First-principles data

Within r2SCAN molecular dynamics, the recoil ejection of SiBr3 from the surface of initially bare Si(100), with buckled dimers (p(2×2)), then modified (added Br: 10.2 per nm²) (kick along the outward normal to the group SiBr3 as a whole, which has 1 Si-Si bond to the surface and whose Si lies 1.15 Å below the highest atom, 1.18 nm² cell at 0 K, one trajectory after a recoil of 2.69 eV) is found to have a peak restoring force on the SiBr3 group of 1.83 eV/Å, an upward displacement of the SiBr3 at maximum restoring force of 0.890 angstrom, a SiBr3 desorption angle, measured from the normal as it comes clear of 12 °, a lateral center-of-mass kinetic energy of SiBr3 upon detachment from the surface of 0.01 eV, a ro-vibrational KE of SiBr3 upon detachment from the surface of 0.06 eV and an instantaneous kinetic energy of the substrate atoms as the SiBr3 breaks clear of 0.20 eV.